First-principles data

compound; symmetry; case; functional; remark; ⁹¹Zr Fermi contact term A_iso [MHz]
Hf1 O4 Zr1; Pc; vacant oxygen site complexed with magnesium incorporated on the hafnium sublattice, polar orthorhombic phase, Hf and Zr in alternate (001) planes, charge +1, spin 1/2, on the O site with 2 Hf and 1 Zr at a mean 2.11 Å, about C1 symmetry, nucleus: Zr with 7 O at 2.10 to 2.22 Å, 2.15 Å from the atom with the most spin; r²SCAN on HSE06 geometries; "this charge is never the stable one; the isotropic part is numerically unsure by about 3 MHz; the isotropic part lacks core polarization; in a test radical the isotropic part was over 25% off the all-electron value"; 12.0
monoclinic ZrO2; -; iridium incorporated on the zirconium sublattice, charge +1, spin 1, about C1 symmetry, nucleus: Zr with 7 O at 2.02 to 2.37 Å, 3.43 Å from the atom with the most spin; HSE06 hybrid DFT; "hardly checked against measurements for such a metal; the ground state is unsure; the isotropic part is numerically unsure by about 3 MHz; the isotropic part lacks core polarization"; -4.99